We ran DFT (r2SCAN) on the sodium gadolinium iodide Na$_{3}$GdI$_{6}$ (C2) and found that its crystal density is 4.14 g/cm^3, its energy above the convex hull of competing phases is 4 meV atom⁻¹ and its energy of cohesion is 3.01 eV atom⁻¹.